monoclinic ordered W₀.₃₇₅Mo₀.₆₂₅N (Cm)
functional: GGA-PBEsol
average volume per atom: 9.9 Å3/atom